First-principles data

According to anisotropic Eliashberg theory in r2SCAN, Al₃Zr₂ (space group Fdd2) has an anisotropic Eliashberg Tc with the r2SCAN functional (incl. SOC correction, if any) of 0.0 K.
According to anisotropic Eliashberg theory in r2SCAN, Sc₃AsS₂ (space group C2/m) (spin-orbit: if heavy) has an anisotropic Eliashberg Tc with the r2SCAN functional (incl. SOC correction, if any) of 0.8 K.
At the anisotropic Eliashberg theory in r2SCAN level, NiPdGe2 (space group P21/m) shows an anisotropic Eliashberg Tc with the r2SCAN functional (incl. SOC correction, if any) of 0.2 K.
According to anisotropic Eliashberg theory in r2SCAN, Ga₃PdSc₃ (space group Cmcm) (spin-orbit: if heavy) has an anisotropic Eliashberg Tc with the r2SCAN functional (incl. SOC correction, if any) of 2.8 K.
According to anisotropic Eliashberg theory in r2SCAN, Ga₅Ru₆Ge (space group Cmmm) has an anisotropic Eliashberg Tc with the r2SCAN functional (incl. SOC correction, if any) of 7.7 K.
According to anisotropic Eliashberg theory in r2SCAN, Cd₂Cu (space group Fddd) has an anisotropic Eliashberg Tc with the r2SCAN functional (incl. SOC correction, if any) of 0.0 K.
According to anisotropic Eliashberg theory in r2SCAN, PdGe2 (space group Pnnm) has an anisotropic Eliashberg Tc with the r2SCAN functional (incl. SOC correction, if any) of 0.8 K.
According to anisotropic Eliashberg theory in r2SCAN, TiMoB (space group Cmcm) has an anisotropic Eliashberg Tc with the r2SCAN functional (incl. SOC correction, if any) of 0.0 K.
At the anisotropic Eliashberg theory in r2SCAN level, ZnPdZr₆ (space group I4/mmm) shows an anisotropic Eliashberg Tc with the r2SCAN functional (incl. SOC correction, if any) of 0.8 K.
At the anisotropic Eliashberg theory in r2SCAN level, ZnLa₆Si₂ (space group Immm) shows an anisotropic Eliashberg Tc with the r2SCAN functional (incl. SOC correction, if any) of 0.9 K.
At the anisotropic Eliashberg theory in r2SCAN level, Cd₃Ni₂Dy₂ (space group Cmmm) shows an anisotropic Eliashberg Tc with the r2SCAN functional (incl. SOC correction, if any) of 0.2 K.
According to anisotropic Eliashberg theory in r2SCAN, Mo₅B₆ (space group Cmmm) has an anisotropic Eliashberg Tc with the r2SCAN functional (incl. SOC correction, if any) of 9.3 K.